Simulation summary

When La1 Mg1 Si2 (space group I41/amd, tetragonal) is calculated with r²SCAN, the real relative permittivity (n² − k²) at 633 nm is 3.5 and the dielectric loss factor ε″ at 633 nm wavelength is 21. We ran r²SCAN on La2 Mg7 (space group R-3m, rhombohedral) and found that its d_NN(Mg–Mg) is 3.04 Å and its nearest-neighbour bond length d(La–Mg) is 3.53 Å. We ran r2SCAN+rVV10 on Al1 Ba1 La1 S4 (space group P21/m, monoclinic) and found that its electron DOS effective mass is 0.74 m_0, its effective density of states at the conduction band edge at 300 K is 1.6e+19 per cm³, its energy offset of the second conduction band from the first is 0.94 eV, its hole eff. mass is 0.75 m_0, its DOS effective mass m*_DOS (holes) is 1.7 m_0 and its effective DOS N_v (T = 300 K) is 5.5e+19 per cm³. We ran r²SCAN on K2AlHF4 (space group P4/mmm) and found that its valence-band separation E_v1 − E_v2 is 1.47 eV. When As2 Ca1 Pd1 Rh1 (space group I-4m2, tetragonal) is calculated with r²SCAN, the real relative permittivity (n² − k²) at 633 nm is -0.90 and the dielectric loss factor ε″ at 633 nm wavelength is 10. We ran r²SCAN on Be1 H6 Na4 (space group Cc, monoclinic) and found that its electron effective mass is 2.30 m_0. We ran r²SCAN on Au2 Ca1 Ga2 (space group I4/mmm, tetragonal) and found that its mean Bader basin volume V_Bader of Ca is 14.5 Å3, its mean Bader basin volume V_Bader of Au is 27.7 Å3 and its mean Bader basin volume V_Bader of Ga is 16.2 Å3. We ran r2SCAN+rVV10 on Sb3 Sn1 Y4 (space group Pm-3m, cubic) and found that its absorption cross section per particle volume (C_abs/V) for a small sphere immersed in water, 400 to 700 nm is 14 μm²/μm³ and its absorption cross section per particle volume (C_abs/V) for a small sphere immersed in water, 700 to 1350 nm is 9.8 μm²/μm³. We ran r2SCAN+U on Fe1 Mg3 O6 (space group R-3, rhombohedral) and found that its magnetisation μ_0M is 0.45 T and its degree of spin polarisation at the Fermi energy is -100 %. We ran r2SCAN+U on RaCuFeCmO5 (space group P4mm, tetragonal) and found that its nearest-neighbour bond length d(Fe–O) is 1.84 Å, its nearest-neighbour bond length d(Cu–O) is 1.98 Å, its minimum Cm–O interatomic distance is 2.46 Å and its nearest-neighbour bond length d(Ra–O) is 2.81 Å. When Li2Sr2Ge3 (space group Cmcm) is calculated with r²SCAN, the ε_2^inter(3 eV) is 11 and the ε_2^inter(5 eV) is 7.2. We ran r²SCAN on Ag1 S8 V4 (space group F-43m, cubic) and found that its electric field gradient (EFG) V_zz at silver nuclei is 0.00 ×10²¹ V/m², its electric field gradient (EFG) V_zz at vanadium nuclei is -0.40 ×10²¹ V/m², its η of the EFG at V is 0.00, its V quadrupolar coupling constant C_Q (absolute value) is 0.504 MHz and its highest-frequency V NQR line is 0.108 MHz.